Simulation summary

DFT-r2SCAN predicts that the O 1s core level of CaFe2O4-type strontium yttrium oxide (reference: IrO2, in space group 136) has a binding energy EB (E_VBM = 0) of 527.51 eV, a ΔBE of -2.49 eV, a ΔBE (initial-state contribution) of -4.10 eV and a screening contribution to ΔEB of 1.61 eV.

DFT-HSE06 predicts that the Nb 3d5/2 core level of NbVO4 (I4_1md, tetragonal) has a binding energy EB (E_VBM = 0) of 204.43 eV.

DFT-HSE06 gives the O 1s core level of alpha-stannous tungstate a binding energy EB (E_VBM = 0) of 528.35 eV.

DFT-r2SCAN gives the O 1s core level of zirconium germanate (I4_1/a, tetragonal) (reference: IrO2, in space group 136) a binding energy EB (E_VBM = 0) of 528.34 eV, a ΔBE of -1.66 eV, a ΔBE (initial-state contribution) of -3.39 eV and a screening contribution to ΔEB of 1.73 eV.